Calculations on K8(O2)(PO4)2 (C2/m, No. 12) with r2SCAN yield a formation energy per atom of -2.08 eV atom⁻¹.

With r2SCAN+rVV10, we obtain for SrThOS2 (P4/nmm, No. 129) a formation energy per atom of -2.92 eV atom⁻¹.